DFT results

[PBEsol] ZrS2 [P42/nmc]: energy per atom referenced to the Fm-3m structure = -55.57 meV/atom